r2SCAN run on MnRu6Si5 (space group Cmmm), (0 0 1) slab, top layer a half-occupied layer of Si, then 3 Ru finished: outer atoms move out from slab middle (Si) = -0.33 Å
r2SCAN run on niocalite (Ca7NbSi4O17F), (0 1 0) slab, top layer a half-occupied layer of O, then O, 2 O (out of 3 O), a half-occupied layer of O and Si finished: outer atoms move out from slab middle (O) = -0.39 Å